Computed values

WC gives the La$_{\mathrm{Sr}}$ defect (next to 12 Al and 4 Sr) in ordered Sr$_{0.75}$Ca$_{0.25}$Al$_{2}$ in P3m1 (1/9 substitution) (remark: doubtful: it includes the strain energy of another functional's geometry) a substitution energy of -0.62 eV.